DFT results

r2SCAN ΔSCF on r2SCAN+rVV10 geometries gives a surface Hf atom (bonded to 3 O and 3 F, and to Cl of the adsorbate; 2.7 Å below the adsorbate-free surface's top heavy atom) beside reacted Si2Cl6 (split into Cl5FSi2 (with F from the slab, on Hf) and Cl (on Hf)) on am-HfO2 with a surface F concentration of 6.7 at./nm² (surface coverage 0.84 nm⁻²) (remark: its lab check passed, but had no case like this; one small patch, and a learned potential made the glass; the surface is metastable, as it has a lower form; its calibration, in a metal, may not carry over; other products may be lower; less sure for a transition metal in a compound) a core-level Hf 4f7/2 binding energy (from the vacuum level of the adsorbate-free surface, calibrated to one measured line) of 22.75 eV.